aminated monoclinic HfO2(001), with 3.8 bridging NH2 and 3.8 bridging OH per nm², reaction Ru(tmm)(CO)3 → Ru(tmm)(CO)2* + CO (Ru(tmm)(CO)3 = tricarbonyl(trimethylenemethane)ruthenium), 1.06 nm² cell, gas at 10 Pa by transition-state theory on HSE06-D3(BJ)//r2SCAN+rVV10 (remark: r2SCAN+rVV10 missed its lab check on sticking probabilities; a lower path may exist; a lower, reacted state exists; the slab has a lower form) -> log₁₀ of the net reaction rate per surface site (s⁻¹) at 150 °C, side reactions ignored -11.4, log₁₀ of the net reaction rate per surface site (s⁻¹) at 250 °C, side reactions ignored -9.2, log₁₀ of the net reaction rate per surface site (s⁻¹) at 350 °C, side reactions ignored -7.6, log₁₀ of the net reaction rate per surface site (s⁻¹) at 450 °C, side reactions ignored -6.5